First-principles data

LAK on r2SCAN geometries gives bulk GaSb (F-43m) in which Si substitutes for 6.25% of the Ga (N_Si = 1.1×10²¹ cm⁻³) (non-SOC calculation, ordered array of charge-neutral dopants, undoped r2SCAN+rVV10 cell parameters) (remark: the same calculation in HSE06 missed its lab check; the sampled k-points may miss some valleys) a rise of the absorption edge (undoped host with as many electrons in jellium) of 0.605 eV, an optical effective mass (undoped host with as many electrons in jellium) of 0.211 m_e and a unscreened plasma energy (undoped host with as many electrons in jellium) of 2.68 eV.

LAK on r2SCAN geometries predicts that ZnTe (F-43m) with Al on 6.25% of the Zn sites (1.1×10²¹ cm⁻³) (periodic array of neutral dopants, at the undoped r2SCAN+rVV10 lattice, no spin-orbit coupling) (remark: the same calculation in HSE06 missed its lab check) has a rise of the absorption edge (undoped host with as many electrons in rigid bands) of 0.635 eV, an optical effective mass (undoped host with as many electrons in rigid bands) of 0.290 m_e and a unscreened plasma energy (undoped host with as many electrons in rigid bands) of 2.30 eV.

r²SCAN gives the F-43m ZnSe host with sodium incorporated at 1.56% of the zinc lattice positions (3.4×10²⁰ cm⁻³) (periodic neutral impurities, r2SCAN lattice of the undoped host, spin-orbit coupling neglected) (remark: the same calculation in HSE06 missed its lab check) a rise of the absorption edge (undoped host with as many holes in rigid bands) of 0.186 eV, an optical effective mass (undoped host with as many holes in rigid bands) of 0.680 m_e and a unscreened plasma energy (undoped host with as many holes in rigid bands) of 0.835 eV.

r²SCAN predicts that Zn2SnO4 (P4122) containing 7.7×10²⁰ cm⁻³ substitutional Si on Zn sites (3.12% site fraction) (ordered array of neutral impurities, 4 nearest-neighbor O, pure host's r2SCAN lattice, local symmetry 2, spin-orbit coupling neglected) (remark: the same calculation in HSE06 missed its lab check; another form is close in energy, and other methods may prefer it) has a rise of the absorption edge (undoped host with as many electrons in rigid bands) of 1.375 eV, an optical effective mass (undoped host with as many electrons in rigid bands) of 0.471 m_e and a unscreened plasma energy (undoped host with as many electrons in rigid bands) of 2.13 eV.